DFT results

MnPt$_2$Se$_6$ (C2/m) was studied in r2SCAN+rVV10, where its hole mass (at 8° from c) equals 0.46 m_e, its hole mass (along b) equals 1.6 m_e and its hole mass (at 8° from the normal to the bc plane) equals 2.3 m_e.